Fe2Mn in P-3m1 was studied in MEAM (force field), where its single-crystal elastic constant C44 equals 62.99 GPa, its Poisson's ratio νH in the Hill approximation equals 0.277, its polycrystalline P-wave velocity equals 5.685 km s⁻¹, its polycrystalline transverse sound velocity equals 3.159 km s⁻¹ and its θD from the mean sound velocity equals 458.6 K.
W4C3 in R-3m was studied in MACE-MPA-0 (machine-learned potential), where its single-crystal elastic constant C44 equals 116.0 GPa, its Poisson's ratio νH in the Hill approximation equals 0.350, its polycrystalline P-wave velocity equals 5.247 km s⁻¹, its polycrystalline transverse sound velocity equals 2.519 km s⁻¹ and its θD from the mean sound velocity equals 376.6 K.
AgCu2PTe4 in I-42m was studied in r2SCAN meta-GGA, where its single-crystal elastic constant C44 equals 29.77 GPa, its Poisson's ratio νH in the Hill approximation equals 0.325, its polycrystalline P-wave velocity equals 3.743 km s⁻¹, its polycrystalline transverse sound velocity equals 1.905 km s⁻¹ and its θD from the mean sound velocity equals 211.8 K.
Within SG4, Mg3Hg3Se5Te in P3m1 (constrained to the Cd3Hg3Se5Te lattice) is found to have a single-crystal elastic constant C44 of 12.28 GPa, a Poisson's ratio νH in the Hill approximation of 0.341, a polycrystalline P-wave velocity of 3.213 km s⁻¹, a polycrystalline transverse sound velocity of 1.580 km s⁻¹ and a θD from the mean sound velocity of 170.8 K.
Cs4Rb2SbP in P-6m2 was studied in PET-MAD-S 1.6 (machine-learned potential), where its single-crystal elastic constant C44 equals 4.81 GPa, its Poisson's ratio νH in the Hill approximation equals 0.302, its polycrystalline P-wave velocity equals 2.248 km s⁻¹, its polycrystalline transverse sound velocity equals 1.197 km s⁻¹ and its θD from the mean sound velocity equals 108.9 K.
Within DFT (PBEsol), Pb2AlNbO6 in Fm-3m is found to have a single-crystal elastic constant C44 of 107.9 GPa, a Poisson's ratio νH in the Hill approximation of 0.280, a polycrystalline P-wave velocity of 5.983 km s⁻¹, a polycrystalline transverse sound velocity of 3.307 km s⁻¹ and a θD from the mean sound velocity of 479.6 K.
Ti4RuRh in P4/mmm was studied in PET-OMat-S (machine-learned potential), where its single-crystal elastic constant C44 equals 77.50 GPa, its Poisson's ratio νH in the Hill approximation equals 0.294, its polycrystalline P-wave velocity equals 5.997 km s⁻¹, its polycrystalline transverse sound velocity equals 3.242 km s⁻¹ and its θD from the mean sound velocity equals 433.4 K.
Within PET-MAD-S 1.6 (machine-learned potential), InGaPSb in P-4m2 is found to have a single-crystal elastic constant C44 of 37.86 GPa, a Poisson's ratio νH in the Hill approximation of 0.276, a Vickers hardness HV from an empirical formula of 4.436 GPa, a polycrystalline P-wave velocity of 4.289 km s⁻¹, a polycrystalline transverse sound velocity of 2.386 km s⁻¹ and a θD from the mean sound velocity of 263.3 K.
Within PET-OMAD-S (machine-learned potential), In5BAs4Sb2 in P3m1 is found to have a single-crystal elastic constant C44 of 19.07 GPa, a Poisson's ratio νH in the Hill approximation of 0.352, a Vickers hardness HV from an empirical formula of 2.582 GPa, a polycrystalline P-wave velocity of 3.650 km s⁻¹, a polycrystalline transverse sound velocity of 1.746 km s⁻¹ and a θD from the mean sound velocity of 192.9 K.
BaAs in P-6m2 was studied in PET-MAD-S 1.6 (machine-learned potential), where its single-crystal elastic constant C44 equals 17.23 GPa, its Poisson's ratio νH in the Hill approximation equals 0.279, its polycrystalline P-wave velocity equals 3.479 km s⁻¹, its polycrystalline transverse sound velocity equals 1.927 km s⁻¹ and its θD from the mean sound velocity equals 193.5 K.
HfZrIr2Co2Cd2 in P-4m2 (constrained to the HfZrIr2Co2In2 lattice) was studied in MACE-MPA-0 (machine-learned potential), where its single-crystal elastic constant C44 equals 88.64 GPa, its Poisson's ratio νH in the Hill approximation equals 0.364, its polycrystalline P-wave velocity equals 4.180 km s⁻¹, its polycrystalline transverse sound velocity equals 1.932 km s⁻¹ and its θD from the mean sound velocity equals 254.7 K.
Within SevenNet-0 (machine-learned potential), alpha-AgGaO2 in R-3m is found to have a single-crystal elastic constant C44 of 14.21 GPa and a Poisson's ratio νH in the Hill approximation of 0.360.